formula  case  functional  remark  ETS − E(gas-phase reactant) [eV]
the reaction Ru(cymene)(chd)* → Ru(cyclo[C(C(CH3)2)CHCHC(CH3)CHCH])(chd)* + H* on Ru(0001) precovered with 3.8 NH per nm²  1.59 nm² cell, chd: 1,3-cyclohexadiene, cymene: p-cymene  r²SCAN+rVV10//rev-vdW-DF2  the same calculation in rev-vdW-DF2 missed its lab check on clean surfaces' barriers; the barrier may be too high, as the path starts above the reactants' lowest state; any barrier to entering the layer is left out  -0.96
the reaction SiH3F* → SiH3* + F* on Ir(211)  -  RPBE//rev-vdW-DF2  the path may rise further; it probably has a faster way to split; only an estimate, as no saddle converged; a reactant or product has no intact minimum; further bonds break past the saddle  0.45